MoTaSe4 (C2/m)
functional: PBEsol+DMFT
calculated energy gap: 0.00 eV

ZnAl2SnN4 (Pm), Pm ordering, 46% unlike pairs
functional: evGW@r2SCAN
calculated energy gap: 2.66 eV

Au12Bi3Sb (Fmm2)
functional: DFT (r2SCAN)
calculated energy gap: 0.00 eV

AlScPt2Ga2 (P-3m1)
functional: HSEsol
calculated energy gap: 0.00 eV

ScCr2Ge2 (I4/mmm)
functional: PBEsol+DMFT
calculated energy gap: 0.00 eV

TiNbMoAl2 (P-1)
functional: DFT-LDA
calculated energy gap: 0.00 eV

scheelite-type lead(II) tungstate (I4_1/a)
functional: hybrid DFT (HSE06)
calculated energy gap: 4.52 eV
expt.: band gap 3.9 eV (scheelite)

YCo2B2 (I4/mmm)
functional: HSE12s
calculated energy gap: 0.00 eV

Ti2GeAs3 (P-4m2), constrained to the Hf2GeAs3 lattice
functional: WC
calculated energy gap: 0.00 eV

Hf2ZnAl (P4/mmm)
functional: HISS+SOC
calculated energy gap: 0.00 eV

Ru4Rh2NiAl7 (C2/m), at a pressure of 9 GPa
functional: hybrid DFT (HSE06)
calculated energy gap: 0.00 eV

ScAg3As2O8 (C2/m), +0.8% (100) biaxial strain
functional: hybrid DFT (HSE06)
calculated energy gap: 2.69 eV